Simulation summary

compound & space group & method & remark & bulk modulus divided by modulus of rigidity & speed of sound (longitudinal) [km s⁻¹] & transverse elastic wave velocity vt [km s⁻¹] & average speed of sound [km s⁻¹] & TD [K] & lower limit of lattice thermal conductivity [W/(m K)] \\
\hline
tetragonal Fe4Pd5Au & P4/mmm, no. 123 & r2SCAN meta-GGA & metallic, and in good metals electrons carry most of the heat & 2.89 & 4.79 & 2.33 & 2.62 & 321 & 0.89 \\
tetragonal VRh6Sn & P4/mmm, no. 123 & r2SCAN meta-GGA & metallic, and in good metals electrons carry most of the heat & 2.02 & 5.97 & 3.26 & 3.63 & 446 & 1.2 \\
Li4P2S6 & P-3m1 & r2SCAN meta-GGA & - & 1.39 & 5.78 & 3.50 & 3.87 & 443 & 1.0 \\
alpha-LiUO2(AsO4) & P-1, no. 2 & r2SCAN meta-GGA & - & 2.07 & 3.77 & 2.05 & 2.28 & 282 & 0.75 \\